First-principles data

We ran DD-PBE0 on HSE06 geometries on S substituting for Si in zinc-blende SiGe in F-43m (quasi-Td defect in the ordered alloy, charge q = +1, spin state S = 1/2) and found that its total spin population on the Ge atoms is 0.67 electrons, its total spin population on the S atoms is 0.06 electrons and its total spin population on the Si atoms is 0.28 electrons. We ran r2SCAN on HSE06 geometries on Y substituting for Ge next to N substituting for O in α-quartz GeO2 in P3_121 (spin-1/2 center with charge +1 and roughly C1 symmetry) (remark: a lower, rearranged state exists) and found that its total spin population on the Ge atoms is 0.00 electrons, its total spin population on the N atoms is 0.68 electrons, its total spin population on the O atoms is 0.32 electrons and its total spin population on the Y atoms is 0.00 electrons.